First-principles data

Formula & Case & Functional & Remark & Separation of cation layers 1 and 2 (layer 1 at the face with positive polarization charge) [Å] & Separation of cation layers 2 and 3 (layer 1 at the face with positive polarization charge) [Å] & Separation of cation layers 3 and 4 (layer 1 at the face with positive polarization charge) [Å] & Separation of cation layers 4 and 5 (layer 1 at the face with positive polarization charge) [Å] & Separation of cation layers 5 and 6 (layer 1 at the face with positive polarization charge) [Å] \\
\hline
a free-standing (001) film of 6 cation layers cut from polar orthorhombic (Pca21) ZrO2 & polar axis c, with 2 × (O replaced by 2 F) on each face per 27 Å² cell, faces named by its polarization as cut & r2SCAN+rVV10 & not checked against measurements; the film left that phase as it relaxed, and what it became depends on the search & 2.825 & 2.345 & 2.824 & 2.345 & 2.824 \\